First-principles data

(100)-oriented orthorhombic TiWO5 surface (Pmn2_1, orthorhombic), d_slab = 7.6 Å
functional: PBE
electron affinity: 4.7 eV

SiGe (I-4m2), (100) surface, 3.9 Å film, hydrogen-capped
functional: PBE
electron affinity: 2.9 eV